r2SCAN meta-GGA predicts that AlGaScZn (Pmmm) has an electronic DOS at the Fermi energy of 0.27 per eV per atom. r2SCAN meta-GGA predicts that Ca2CoIr3 (R-3m) has an electronic DOS at the Fermi energy of 0.74 per eV per atom. r2SCAN meta-GGA gives Ir3RhSi4Zr2 (P-4m2) an electronic DOS at the Fermi energy of 0.50 per eV per atom. r2SCAN meta-GGA predicts that Ca2PPd6Si (Pmmn) has an electronic DOS at the Fermi energy of 0.36 per eV per atom. r2SCAN meta-GGA gives Ca7Sr6 (R-3m) an electronic DOS at the Fermi energy of 0.59 per eV per atom. r2SCAN meta-GGA gives AuCa2Pt3Zn4 (P-4m2) an electronic DOS at the Fermi energy of 0.33 per eV per atom. r2SCAN meta-GGA gives Al5Cr (P6_322) an electronic DOS at the Fermi energy of 0.33 per eV per atom. r2SCAN meta-GGA gives Au3GaMg (Pmmn) an electronic DOS at the Fermi energy of 0.32 per eV per atom. r2SCAN meta-GGA predicts that AgPt4 (R-3m) has an electronic DOS at the Fermi energy of 1.24 per eV per atom. r2SCAN meta-GGA gives Sc6As3TeSe2 (C2/m) an electronic DOS at the Fermi energy of 0.43 per eV per atom. r2SCAN meta-GGA gives Fe2GaRu (P4/mmm) an electronic DOS at the Fermi energy of 0.47 per eV per atom. r2SCAN meta-GGA predicts that Au2PdZn6 (C2/m) has an electronic DOS at the Fermi energy of 0.19 per eV per atom. r2SCAN+rVV10 predicts that S3SbTi (Pnma) has an electronic DOS at the Fermi energy of 0.19 per eV per atom. r2SCAN meta-GGA predicts that Sr2PtAu (P21/m) has an electronic DOS at the Fermi energy of 0.38 per eV per atom. r2SCAN meta-GGA gives Ag4Nd3Sn4 (Immm) an electronic DOS at the Fermi energy of 0.20 per eV per atom. r2SCAN meta-GGA gives Y5ScRu6 (Immm) an electronic DOS at the Fermi energy of 0.64 per eV per atom.